FeMnGd2C4 in Pm by DFT-r2SCAN -> formation energy -0.27 eV per atom
LiU3O8 in Amm2 by DFT-r2SCAN -> formation energy -3.38 eV per atom
Fe3BN3 in P4mm by DFT-r2SCAN -> formation energy -0.05 eV per atom
FeAsSe in P212121 by DFT-r2SCAN -> formation energy -0.21 eV per atom
Hg2YNaO4 in C2/m by DFT-r2SCAN -> formation energy -1.76 eV per atom
Pu2Cs2O7 in I4/mmm by DFT-r2SCAN -> formation energy -2.43 eV per atom
CrAl3O6 in R-3 by DFT-PBE -> formation energy -2.71 eV per atom
Re5WB2 in Amm2 by DFT-r2SCAN -> formation energy -0.23 eV per atom